First-principles data

wurtzite Al₀.₆₇Sc₀.₃₃N(0001) film sandwiched between two Mo(110) electrodes under short-circuit boundary conditions, 8 cation planes thick, ordered alloy with zigzag chains of the rarer cation, bcc Mo strained to fit the film, abrupt single-domain model, with 1/3 N added for each outermost cation at its top interface, at the bottom electrode by PBEsol with a finer k-mesh on r²SCAN+rVV10 geometries (remark: the same calculation in r2SCAN+rVV10 missed its lab check; an electrode reconstructed; includes any change in the interface's bonding) -> ΔφBn on switching P from pointing toward the electrode to pointing away from it -0.34 eV
a shorted capacitor of polar (Pca21) Hf0.5Zr0.5O2 (001) between W(110) electrodes, 8 cation planes thick, ordered alloy, bcc W strained to fit the film, abrupt single-domain model, polarization counted from cubic fluorite, with Zr in place of all the outermost cations at its top interface, at the top electrode by TASK on r²SCAN+rVV10 geometries (remark: the same calculation in r2SCAN+rVV10 missed its lab check; includes any change in the interface's bonding) -> ΔφBn on switching P from pointing toward the electrode to pointing away from it -0.56 eV